{"compound": "SrGeO2S", "space_group": "Cmcm", "method": "r2SCAN + SOC", "r2SCAN gap with the coupling [eV]": 3.42}
{"compound": "lanthanum silver zinc germanide LaAgZnGe2", "space_group": "I-4m2", "method": "r2SCAN", "mean Bader charge (La) [e]": 1.52, "mean Bader charge (Ag) [e]": -0.34, "mean Bader charge (Zn) [e]": 0.17, "mean Bader charge (Ge) [e]": -0.67}
{"compound": "Pd15AgSn4 intermetallic", "space_group": "P4/mmm", "method": "r2SCAN", "reflectance (450 nm) [%]": 61, "reflectance (550 nm) [%]": 66, "reflectance (633 nm) [%]": 64, "reflectance (650 nm) [%]": 64}
{"compound": "La2O2Se", "space_group": "P-3m1", "method": "r2SCAN + SOC", "r2SCAN gap with the coupling [eV]": 2.64}
{"compound": "NbV2W3Mo6 intermetallic", "space_group": "Cmmm", "method": "r2SCAN", "electrons per atom (filled shells, Mo 4d)": 5.2, "band centre from the Fermi level (filled shells, Mo 4d) [eV]": -2.65}
{"compound": "CsYAs2S7", "space_group": "C2", "method": "r2SCAN+rVV10", "nearest neighbours (As–S) [Å]": 2.14, "nearest neighbours (Y–S) [Å]": 2.74, "nearest neighbours (Cs–S) [Å]": 3.57}
{"compound": "lithium silver oxide LiAgO", "space_group": "I4/mmm", "method": "r2SCAN", "energy above hull [meV/atom]": 0.0, "cohesive energy [eV/atom]": 3.55, "density [g/cm³]": 5.49}
{"compound": "C17H10Br2O4S", "space_group": "P-1", "method": "r2SCAN+rVV10", "hole mass (at 18° from [1−1−1]) [m_e]": 10, "hole mass (at 9° from [110]) [m_e]": 32}
{"compound": "ScCu2Al intermetallic", "space_group": "Fm-3m", "method": "r2SCAN", "colour CIELAB (L*)": 76, "colour CIELAB (a*)": 5, "colour CIELAB (b*)": 19, "colour CIELAB (C*)": 19}
{"compound": "C8H4ClNO2", "space_group": "Pna2_1", "method": "r2SCAN+rVV10", "electron mass (along c) [m_e]": 1.0, "electron mass (along b) [m_e]": 5.2}
{"compound": "Cs3(B12H12)Cl", "space_group": "R-3m", "method": "r2SCAN", "field gradient Vzz (Cs) [×10²¹ V/m²]": -4.95, "field gradient's asymmetry (Cs)": 0.06, "quadrupole coupling size (Cs) [MHz]": 0.411, "highest NQR line (Cs) [MHz]": 0.088, "field gradient Vzz (Cl) [×10²¹ V/m²]": -0.31, "field gradient's asymmetry (Cl)": 0.00}
{"compound": "Ta7Nb", "space_group": "I4/mmm", "method": "r2SCAN", "electrons per atom (filled shells, Ta 5d)": 4.0, "band centre from the Fermi level (filled shells, Ta 5d) [eV]": -1.70, "electrons per atom (filled shells, Nb 4d)": 4.3, "band centre from the Fermi level (filled shells, Nb 4d) [eV]": -1.69}